Ga4 Mg3 (Immm)
functional: r2SCAN meta-GGA
remark: elastically unstable
stiffness matrix element C11: 91.4 GPa
stiffness matrix element C12: 40.9 GPa
stiffness matrix element C13: 27.7 GPa
stiffness matrix element C22: 84.3 GPa
stiffness matrix element C23: 50.3 GPa
stiffness matrix element C33: 87.7 GPa

TiP-type ZrAs (P6₃/mmc)
functional: r2SCAN meta-GGA
modulus of elasticity in shear: 71.1 GPa
Young's modulus E: 180 GPa
Poisson coefficient: 0.26
ρ: 6.73 g/cm^3
inverse volume compressibility: 126 GPa
universal anisotropy index A^U: 0.81